Computed values

1. 4H-SiC, chlorine interstitial, 4H polytype, charge +1, no free-carrier scattering, 1e20 defects/cm³, averaged over directions: r2SCAN + T-matrix and Boltzmann transport (remark: this method missed its lab check on dopants that give free carriers; the defect's scattering is probably a little low) lattice thermal conductivity at 200 K 378 W/(m K), lattice thermal conductivity at 400 K 150 W/(m K), lattice thermal conductivity at 600 K 100 W/(m K)